First-principles data

We ran PET-OMat-S+D3(BJ) (machine-learned potential) on Al<sub>2</sub>In<sub>2</sub>N<sub>3</sub>P [Cm] (+1% uniaxial strain along [001]) (remark: without LO-TO splitting) and found that its ω<sub>max</sub>(Γ) is 676 cm⁻¹.
When GeSb4Se7 [P-3m1] is calculated with optPBE-vdW, the VRH shear modulus G is 20.38 GPa, the Hill-averaged Young's modulus is 50.22 GPa, the elastic stiffness constant C<sub>11</sub> is 82.97 GPa, the elastic stiffness constant C<sub>12</sub> is 21.91 GPa and the elastic stiffness constant C<sub>13</sub> is 17.27 GPa.
We ran DFT-HSE06 on ErSi2 [P6/mmm] (remark: not the ground state) and found that its calculated band-gap energy is 0.00 eV.
When tetragonal magnesium fluoride (+4.5% shear strain between [001] and [110]) is calculated with DFT (LDA), the energy relative to the unstrained structure is 3.611 meV/atom and the stress in shear is 2.461 GPa.
We ran SOGGA on NiRu [Pmmn] and found that its volume per atom is 11.8 Å^3/atom.
We ran Hartree-Fock on CsCuS [Cmcm] (-1.2% uniaxial strain along [010]) and found that its calculated smallest valence-to-conduction band gap at the same k-point is 9.216 eV.
When Cu<sub>2</sub>InO<sub>4</sub>Sc [P-3m1] is calculated with DFT-r2SCAN (remark: doubtful), the c-axis lattice thermal conductivity at 300 K is 26.97 W m⁻¹ K⁻¹.
We ran rev-vdW-DF2 on BaFMgSb [P4/nmm] and found that its calculated band-gap energy is 1.53 eV.